{"compound": "YGdS3", "space_group": "Cmcm", "method": "r2SCAN+rVV10", "formation energy [eV/atom]": -2.39}
{"compound": "FeBiTlO3Cl", "space_group": "P4/nmm", "method": "r2SCAN+U+rVV10", "formation energy [eV/atom]": -1.35}
{"compound": "AlCdCsTe3", "space_group": "P222_1", "method": "r2SCAN", "formation energy [eV/atom]": -0.81}
{"compound": "TcLa2O5", "space_group": "P2_1/m", "method": "r2SCAN", "formation energy [eV/atom]": -2.82}
{"compound": "CrZrB2O6", "space_group": "P-1", "method": "r2SCAN+U", "formation energy [eV/atom]": -2.83}
{"compound": "LaY3Be2O8", "space_group": "P-1", "method": "r2SCAN", "formation energy [eV/atom]": -3.53}
{"compound": "CdK2SiS4", "space_group": "C2", "method": "r2SCAN+rVV10", "formation energy [eV/atom]": -1.15}
{"compound": "Zr2PdS4", "space_group": "Pm", "system": "treated as non-magnetic", "method": "r2SCAN+rVV10", "formation energy [eV/atom]": -1.53}